Computed values

According to r2SCAN, an O atom (bonded to 1 In, 1 Ga and 1 Zn; 2.92 Å from the defect) at an O vacancy holding one H (charge -1; as H on metal; the missing O was bonded to 1 In, 2 Ga and 1 Zn; nearest metals Ga at 1.8 Å, In at 2.5 Å, Ga at 2.5 Å, Zn at 2.7 Å and Zn at 2.9 Å) in low-density amorphous structure of InGaZnO₄ at 5.53 grams per cubic centimetre (remark: not checked against measurements; a learned potential made the glass; it may ionize in a larger cell; metals trap two of the electrons, and in HSE06 such forms are almost never as stable as charge +1; includes a lasting rearrangement of the glass; without the cell's charged background, about 0.2 eV higher per unit of positive charge; with the core hole its sign may differ) has an initial-state ΔBE(O 1s) vs. the O mean in the defect-free film of -0.92 eV and an O 1s BE shift (initial state only, same atom, defective minus pristine) of -0.48 eV. At the r2SCAN+SOC level, orthorhombic Pt₂Mo (Immm) (remark: not checked against measurements; the lattice has imaginary phonons at 295 K in one or more functionals) shows a total Fermi surface area, summed over both spins of 34.1 Å⁻², a ⟨v_F⟩ of 5.88 ×10⁵ m/s and a density of states at the Fermi level of 0.613 states/(eV atom). At the r2SCAN+rVV10//rev-vdW-DF2 level, CH₃N(CH₃)CH₂C(CH₂)O* dissociation to CH₃N(CH₃)CHC(CH₂)O* + H* at the (111) surface of copper (remark: not checked against measurements) shows a ΔE of reaction with adsorbates at infinite separation of 0.46 eV. According to PBEsol ΔSCF on r2SCAN geometries, a Ti atom (bonded to 2 O at 1.81 to 2.21 Å and 4 N at 2.06 to 2.22 Å; 2.2 Å from the defect's centre; in the electrode's outer plane) at an N vacancy (in the electrode's outer plane) in a stack of stack of ZrO₂ (monoclinic, (010) orientation) between TiN(001) electrodes with its oxygen content raised by 5.5 atoms/nm² (remark: atoms' shifts narrowly missed their lab check; one small model of the interface; includes a wider rearrangement of the stack; atoms move off their sites) has an E_B(Ti 2p, with defect) − E_B(Ti 2p, same atom without defect) of -0.48 eV, an initial-state term of ΔE_B(Ti 2p) relative to the same atom in the defect-free model of -0.46 eV and a final-state (screening) contribution to the Ti 2p binding energy shift relative to the same atom in the defect-free structure of -0.02 eV. According to optB88-vdW//rev-vdW-DF2, the transfer of the trimethylenemethane ligand from adsorbed Ru(tmm)(CO) to the Ru(10-15) surface to leave adsorbed Ru(CO) (tmm: trimethylenemethane) (remark: this method puts whole depositions too far uphill) has a ΔE of reaction with adsorbates at infinite separation of 0.04 eV. According to r2SCAN+rVV10, a Br atom (bonded to Hf, and to Mo of the surface; one of 2 alike) of intact adsorbed HfBr4 on bare Mo(110) (coverage 0.89 per nm²) (remark: partly dissociated, with a bond stretched by over 18%) has a r(Br-Hf) of 2.60 Å, an adsorbate–surface Br–Mo bond length of 2.76 Å and a vertical distance above the highest heavy atom of the adsorbate-free surface of 2.9 Å. At the HSE06 on r2SCAN+rVV10 geometries level, rock salt Ga0.75Sc0.25N with Gd on 16.7% of the cation sites (stress-free, one quasi-random Ga28Sc12Gd8N48 cell) (remark: not checked against measurements; 4f levels left out) shows a valence-band-edge shift from the wurtzite phase, referenced to the anions of 0.60 eV and a CBM relative to wurtzite CBM (aligned at the anions) of -0.05 eV. According to LAK on r2SCAN geometries, an O atom (neighbours Zn at 1.97 Å (which has 4 O), Ga at 1.97 Å (5 O), Zn at 2.03 Å (5 O); 3.22 Å from the defect) at an O vacancy holding two H (charge 0; as two H on metals; the missing O was bonded to 2 Ga and 1 Zn; nearest metals Ga at 1.7 Å, Zn at 1.9 Å, Ga at 2.9 Å, Zn at 3.4 Å and Zn at 3.6 Å) in amorphous GaZnO_x (Ga/Zn = 1/5) (remark: such values missed their lab check; a learned potential made the glass; includes a lasting rearrangement of the glass) has a ¹⁷O NMR quadrupolar coupling parameter C_Q of 5.25 MHz and a quadrupolar asymmetry parameter η_Q of 0.41. According to PBEsol on r2SCAN geometries, the (110) antiphase boundary in cubic BAs (F-43m) (translated parallel to the fault from the ideal position, 10×10²⁰ valence-band holes per cm³) (remark: not checked against measurements) has a planar fault energy of 275 mJ/m². At the ωB97X-D3(BJ) level, gaseous TiCp(NMe2)⁺ (doublet, rearranged, cation of: (cyclopentadienyl)(dimethylamido)titanium) shows a charge on the Ti atom from Hirshfeld population analysis (HPA) of 0.64 e and a Hirshfeld spin on Ti of 0.96. According to HSE06 on r2SCAN geometries, an In atom (bonded to 5 O at 2.09 to 2.26 Å) in amorphous InZnO_x (In/Zn = 5/1) (non-defective cell, melt-quench realization 2) (remark: such values missed their lab check, which had only other elements; a learned potential made the glass) has a nuclear quadrupole interaction constant C_Q(¹¹⁵In) of 216 MHz. At the CCSD(T)//ωB97X-D3(BJ) level, the gas-phase dissociation BH(OEt) → BH + OEt (remark: not checked against measurements; a structure keeps a stray imaginary mode) shows a D_0 of 4.99 eV. At the transition-state theory on r2SCAN+rVV10 level, (2,4-dimethylpentadienyl)(ethylcyclopentadienyl)ruthenium adsorbed on a full inhibitor layer of butylphosphonic acid (bound by BuPO3H2 + OH* → PC4H10O3* + H2O; 3.4 per nm²) on amorphous SiO2 with 4.1 OH per nm² (1.45 nm² cell, gas at 10 Pa) (remark: not checked against measurements; one patch of a glass that a learned potential made; the slab has a lower form; with estimated vibrations) shows a log10 of the fractional coverage of physisorbed or chemisorbed intact molecules in equilibrium with the gas at 250 °C, not counting reactions of -8.4. According to ωB97X-D3(BJ), gaseous Me2S⁺ (doublet, cation of: dimethyl sulfide) has a shortest C–H bond distance of 1.089 Å, a greatest internuclear distance among the carbon–hydrogen bonds of 1.095 Å and a R_C–S of 1.770 Å. At the PBEsol level, phosphorus replacing silicon (PSi) in zinc blende SiC (charge state +1) shows a d_P–C (4 nearest C) of 1.82 Å and a P–C stretching force constant for the 4 nearest C neighbors of 10.1 eV/Å². At the transition-state theory on r2SCAN+rVV10 level, the reaction MoCl5 → MoCl4* + Cl* (with one of the surface's O pulled off it and onto the Mo in the product's settled form) on non-crystalline Ta₂O₅ with 4.7 surface OH groups per square nanometer (10 Pa gas pressure, 1.27 nm² cell) (remark: this method missed its lab check on sticking probabilities; a higher saddle may lie on the way; an upper limit; includes a surface proton's move; no saddle was found; one patch of a glass that a learned potential made; other bonds change too; the slab has a lower form) shows a log10(net TOF / s⁻¹) at 150 °C, without competing reactions of 4.2, a log10(net TOF / s⁻¹) at 250 °C, without competing reactions of 4.1, a log10(net TOF / s⁻¹) at 350 °C, without competing reactions of 4.1 and a log10(net TOF / s⁻¹) at 450 °C, without competing reactions of 4.0.